Calculated properties

## am-InGaZnO<sub>4</sub>, In atom (with a share of the trapped electrons; neighbours O at 2.12, 2.23, 2.25, 2.29 and 2.40 Å; nearest metal Ga at 2.90 Å; 2.04 Å from the defect) at an O vacancy (charge 0; the missing O was bonded to 2 In, 1 Ga and 1 Zn; nearest metals Ga at 1.4 Å, In at 2.0 Å, Zn at 2.5 Å, In at 2.7 Å and Zn at 3.2 Å)
LAK on r2SCAN geometries results
remark: such values missed their lab check, which had only other elements; a learned potential made the glass
quadrupole coupling C_Q of ¹¹⁵In: 139 MHz
field-gradient asymmetry η: 0.87